Computed values

- low-density a-InGaZnO4 model with ρ = 5.53 g·cm⁻³, O atom (bonded to 3 In and 1 Zn; 2.96 Å from the defect) at an O vacancy holding one H (charge +1; as H on metal; the missing O was bonded to 3 In and 1 Ga; nearest metals Ga at 1.9 Å, In at 2.3 Å, In at 2.4 Å, In at 2.5 Å and In at 3.0 Å): r²SCAN (remark: such values missed their lab check; a learned potential made the glass; the sign means little, as η is near 1) NQCC C_Q for ¹⁷O -1.77 MHz, quadrupolar asymmetry parameter η_Q 0.97